Simulation summary

monoclinic zirconia, Ga_Zr-F_i, charge -1, spin 1/2, about C1 symmetry, nucleus: Zr with 7 O at 2.09 to 2.29 Å and 1 F at 2.15 Å, 2.22 Å from the atom with the most spin by DD-PBE0 on HSE06 geometries (remark: this charge is never the stable one) => CQ(⁹¹Zr) -27.2 MHz, Voronoi spin population of the atom -0.014 electrons
ordered Hf0.5Zr0.5O2 in Pc, no. 7, Mg_Hf-Ta_Hf, polar orthorhombic phase, Hf and Zr in alternate (001) planes, charge -2, spin 1/2, about C1 symmetry, nucleus: Zr with 7 O at 2.04 to 2.27 Å, 3.41 Å from the atom with the most spin by DD-PBE0 on HSE06 geometries (remark: not checked against measurements) => CQ(⁹¹Zr) -20.0 MHz